Simulation summary

formula & system & functional & remark & energy relative to AbA BaaB stacking [meV per unit cell] & d$_{int}$ (distance between the layers' facing atomic planes) [angstrom] \\
\hline
bilayer of GaSe-type Ga2SSe (Se-Ga-Ga-S from the bottom) on H-MoTe2 in AbA CbbC stacking & sites labeled bottom to top, uppercase for anions and lowercase for cations, strained to the same lattice parameter & rev-vdW-DF2 & not checked against measurements; sensitive to the choice of valence shells & 16.03 & 3.405 \\